DFT results

SevenNet-l3i5 (machine-learned potential) predicts that BaO9Ru3Sr2 in Cmmm, orthorhombic has a G_VRH of 61.64 GPa, a VRH-averaged elastic modulus E of 164.4 GPa, a Voigt-Reuss-Hill Poisson ratio ν_VRH of 0.333, a longitudinal acoustic velocity (polycrystalline average) of 6.153 km/s, an aggregate shear-wave velocity VS of 3.076 km/s and a Debye temperature from elastic constants of 437.9 K. DFT (PBEsol) predicts that ordered Sc0.5Ga0.5N in P4/mmm, tetragonal has a G_VRH of 141.6 GPa, a VRH-averaged elastic modulus E of 346.5 GPa, an elastic stiffness coefficient c11 of 428.9 GPa, an elastic stiffness coefficient c12 of 70.26 GPa, an elastic stiffness coefficient c13 of 134.2 GPa and an elastic stiffness coefficient c33 of 347.9 GPa. MACE-MPA-0 (machine-learned potential) gives N2OZr2 in I4/mmm, tetragonal a G_VRH of 19.42 GPa, a VRH-averaged elastic modulus E of 55.52 GPa, a largest normal-mode wavenumber at the simulation cell's Brillouin-zone center of 735.7 1/cm, a Voigt-Reuss-Hill Poisson ratio ν_VRH of 0.429, a longitudinal acoustic velocity (polycrystalline average) of 6.174 km/s and an aggregate shear-wave velocity VS of 2.173 km/s. PET-MAD-S 1.6 (machine-learned potential) gives Mo2Si6W in C222, orthorhombic a G_VRH of 139.2 GPa, a VRH-averaged elastic modulus E of 334.6 GPa, a Voigt-Reuss-Hill Poisson ratio ν_VRH of 0.202, a longitudinal acoustic velocity (polycrystalline average) of 7.014 km/s, an aggregate shear-wave velocity VS of 4.288 km/s and a Debye temperature from elastic constants of 595.6 K. PET-OMAD-S (machine-learned potential) predicts that CHf2Si in P4/mmm, tetragonal has a G_VRH of 82.15 GPa, a VRH-averaged elastic modulus E of 212.7 GPa, an elastic stiffness coefficient c11 of 278.5 GPa, an elastic stiffness coefficient c12 of 171.7 GPa, an elastic stiffness coefficient c13 of 64.21 GPa and an elastic stiffness coefficient c33 of 396.4 GPa. PET-OMAD-S (machine-learned potential) gives ordered Sc0.5In0.5N in P-3m1, trigonal a G_VRH of 117.7 GPa, a VRH-averaged elastic modulus E of 291.8 GPa, an elastic stiffness coefficient c11 of 363.9 GPa, an elastic stiffness coefficient c12 of 105.8 GPa, an elastic stiffness coefficient c13 of 96.51 GPa and an elastic stiffness coefficient c33 of 356.7 GPa. MACE-MPA-0 (machine-learned potential) gives NbIrAl2 in I-4m2 a G_VRH of 54.43 GPa, a VRH-averaged elastic modulus E of 148.4 GPa, an elastic stiffness coefficient c11 of 218.3 GPa, an elastic stiffness coefficient c12 of 162.6 GPa, an elastic stiffness coefficient c13 of 155.4 GPa and an elastic stiffness coefficient c33 of 249.4 GPa. DFT (PBEsol) predicts that LiGaSe2 (LGSe) in Ima2, orthorhombic has a G_VRH of 15.38 GPa, a VRH-averaged elastic modulus E of 40.83 GPa, a largest normal-mode wavenumber at the simulation cell's Brillouin-zone center of 473.0 1/cm, an energy relative to the ordered R3m structure of -37.59 meV/atom, a Voigt-Reuss-Hill Poisson ratio ν_VRH of 0.328 and a longitudinal acoustic velocity (polycrystalline average) of 3.761 km/s.